Computed values

When rhombohedral TlAsSe2 in R3m is calculated with r2SCAN meta-GGA, the computed band gap is 0.67 eV.

When cubic MgTiPtZn in F-43m is calculated with DFT (PBEsol), the elastic constant C44 is 91.38 GPa, the Drude plasma energy (mean over directions) is 2.507 eV, the resistivity times mean free path, ρλ (mean over directions) is 20.36 10⁻¹⁶ Ω m², the Poisson's ratio (Hill average) is 0.325, the longitudinal speed of sound in a polycrystal is 4.761 km/s and the transverse speed of sound in a polycrystal is 2.423 km/s.

When PbTiAlSnO6 in Pm is calculated with BLYP, the volume is 14.0 Å³/atom.

When cubic SrZn3O4 in Pm-3m is calculated with DFT (PBEsol) (remark: without LO-TO splitting), the top optical phonon is 594 cm-1.

When monoclinic Te4O4SeS3 in Cm is calculated with r2SCAN+D3(BJ), the mean electron mass is 0.28 m_e.

We ran DFT (PBEsol) on tetragonal In4SbAsBi2 in I-4 and found that its volume is 34.4 Å³/atom.

When rhombohedral Sn2Cd2ZnTe5 in R3m is calculated with PET-OMat-S+D3(BJ) (machine-learned potential), the volume is 36.7 Å³/atom.

When rhombohedral NaTaO3 in R-3 is calculated with r2SCAN meta-GGA (remark: without LO-TO splitting), the top optical phonon is 797 cm-1.

When monoclinic LiNb3O8 in C2/c is calculated with DFT (PBEsol), the mean electronic relative permittivity is 5.724 and the long-wavelength refractive index (mean over directions) is 2.393.

We ran r2SCAN+rVV10 on La2Ru2Zn in Immm and found that its density of states within about 0.2 eV of the Fermi level is 0.566 states/eV per atom.

We ran SevenNet-l3i5 (machine-learned potential) on BaCdPt2Al in I-4m2 and found that its elastic constant C44 is 19.96 GPa, its Poisson's ratio (Hill average) is 0.395, its longitudinal speed of sound in a polycrystal is 3.197 km/s, its transverse speed of sound in a polycrystal is 1.333 km/s and its elastic Debye temperature is 157.9 K.

When hexagonal SrHSI in P63mc is calculated with r2SCAN meta-GGA, the mean electron mass is 0.63 m_e.

When Na2ScBiS4 in P2/m is calculated with HSE06 hybrid DFT, the energy of formation is -1.36 eV/atom.

When trigonal Rb2LiIrBr6 in P-3m1 ((11-20) in-plane biaxial strain of +1.2%) is calculated with r2SCAN meta-GGA, the volume is 31.1 Å³/atom.

We ran DFT-LDA on Cd3HgTe4 in P-4m2 and found that its computed band gap is 0.19 eV. When Cd0.75Hg0.25Te (alloy, F-43m) is measured, the optical gap is 1.03 eV (film, electrodeposited, annealed at 300 C, optical absorption).

We ran r2SCAN meta-GGA on hexagonal SrAuP in P-6m2 and found that its volume is 23.2 Å³/atom.

When TiRhZn in P4mm is calculated with SOGGA, the volume is 14.1 Å³/atom.

We ran HSE06+D3(BJ) on trigonal HfSn2S4Se2 in P-3m1 and found that its computed smallest direct gap is 1.979 eV and its hole mass (harmonic mean over directions) is 0.474 m_e.

We ran SG4 on orthorhombic ZnAsTe in Pmn21 and found that its volume is 22.5 Å³/atom.

When tetragonal CuAuZnGeS4 in I-4 is calculated with PET-MAD-S 1.6 (machine-learned potential) (remark: doubtful: the cell and its end members may not have kept one structure), the energy of mixing from Cu2ZnGeS4 and Au2ZnGeS4 in the I-4 structure is 15.51 meV/atom.

When orthorhombic Al3P2As in Pmm2 is calculated with DFT-LDA (remark: doubtful: it includes the strain energy of another functional's geometry), the energy of formation is -0.56 eV/atom.

We ran DFT (PBEsol) on rhombohedral MgZnSeTe in R3m and found that its lowest optical phonon at the zone centre (negative if imaginary) is 47.02 cm⁻¹, its mean electronic relative permittivity is 6.652, its mean lattice thermal conductivity at 300 K is 11.32 W/(m K), its lattice thermal conductivity across the c axis at 300 K is 12.57 W/(m K), its mean lattice thermal conductivity at 300 K with a single isotope of each element is 11.72 W/(m K) and its long-wavelength refractive index (mean over directions) is 2.579.

We ran DFT (PBEsol) on monoclinic Mg3Zn3SSe2Te3 in Pm and found that its mean electron mass is 0.14 m_e.

When monoclinic Ag2CdSiSSe3 in Cm is calculated with SevenNet-0 (machine-learned potential), the shear modulus (Hill average) is 9.57 GPa, the Young's modulus (Hill average) is 26.81 GPa, the Poisson's ratio (Hill average) is 0.401, the longitudinal speed of sound in a polycrystal is 3.391 km/s, the transverse speed of sound in a polycrystal is 1.377 km/s and the elastic Debye temperature is 157.3 K.